Simulation summary

NH₂ on amorphous SiO₂ with 4.1 Si-CH₃ groups/nm², adsorbed as the whole molecule, 0.69 per square nanometre; r2SCAN+rVV10 (remark: one small patch, and a learned potential made the glass); shortest nonbonded distance from adsorbate N to surface H 2.57 Å; largest change in N-H bond length on adsorption 0.002 Å